Computed values

RPBE//r2SCAN+rVV10 predicts that the reaction N-H* + SiMe3Cl → N-SiMe3* + HCl (first ligand exchange) on β-Si3N4(0001) surface with 6.0 NH2/nm² and 6.0 NH/nm² (periodic surface cell, 1.50 nm²) (remark: r2SCAN+rVV10 missed its lab check on barriers) has a reverse activation energy, taken as the largest rise from a minimum to a saddle point of 0.74 eV.